Within HSE06 hybrid DFT, a complex of an O monovacancy and a Ca-on-La substitution in rhombohedral AlLaO3 in R-3c, No. 167 (most favourable atomic arrangement for each defect charge) (remark: rough, as the host's stress is far from linear; the pair may not be bound; its two charges lie on unlike sites or axes; not checked against measurements) is found to have a pressure coefficient of ε(0/-1) − EV of -1 meV/GPa and a pressure coefficient of the (0/-1) transition level relative to the conduction band, as depth below the CBM of -8 meV/GPa.